Calculated properties

formula; symmetry; functional; volumetric mass density [g/cm3]; ΔE vs. competing phases [meV atom⁻¹]; cohesive energy E_c [eV/atom]; density of states at the Fermi level [per eV per atom]
cesium manganese iron arsenide (Cs3Mn2Fe4As6); Fmmm; DFT-r2SCAN; 5.18; 5; 3.45; 0.16